Simulation summary

La4Ir (I4_1/amd) was studied in PBEsol, where its total magnetic moment per atom equals 0.0 μB/atom.